Computed values

cuprite (Cu2O) (under biaxial strain of +1.6% in the (110) plane) was studied in DFT (PBE), where its energy relative to the unstrained structure equals 0.933 meV atom⁻¹ and its mean in-plane stress (negative in compression) equals 0.754 GPa.
Within PBE+D3(BJ), In2SeS (R3m, No. 160) (+1.5% biaxial strain parallel to (0001), zero out-of-plane strain) is found to have an energy relative to the unstrained structure of 3.457 meV atom⁻¹ and a mean in-plane stress (negative in compression) of 1.300 GPa.